W2RuB2 (space group P4/mbm)
functional: PBEsol
heat of formation: -0.28 eV atom⁻¹